First-principles data

[RPBE] Ru at the Σ5 (001) twist grain boundary in bcc Mo, one solute atom per 0.99 nm² (remark: the same calculation in r2SCAN missed its lab check): lowest segregation energy, referenced to a substitutional site in bulk Mo (negative values favour segregation) = -1.06 eV
[DFT (PBEsol)] Si at the Mo(110)/TiN(111) coincidence interface with Ti-terminated TiN, 0.98 nm² of interface per solute atom, surface cell ratio 14:13, relative rotation 0.8°, residual TiN strain 0.2% / -2.7% (remark: not checked against measurements; an idealized interface, with no sites tried inside the TiN): lowest segregation energy, referenced to a substitutional site in bulk Mo (negative values favour segregation) = -0.40 eV